{"formula": "HoSCl", "sg": "#59", "xc": "rev-vdW-DF2", "maximum first-shell Ho–neighbour separation r_max [Å]": 2.738}